Calculated properties

Crystal & Space group & Method & Result \\
\hline
Nd3Pt7Sb4 & C2/m & r2SCAN & (ρλ)_max (worst transport axis) 39.0 ×10⁻¹⁶ Ω m² \\
LaPdGa2Ge & Imm2 & r2SCAN & (ρλ)_max (worst transport axis) 32.6 ×10⁻¹⁶ Ω m² \\
ordered Sr0.5Ca1.5Cu & C2/m & r2SCAN & (ρλ)_max (worst transport axis) 25.1 ×10⁻¹⁶ Ω m² \\
Hf3Au5 & P4/mmm & r2SCAN & (ρλ)_max (worst transport axis) 53.7 ×10⁻¹⁶ Ω m²; spin polarisation of the current -5 % \\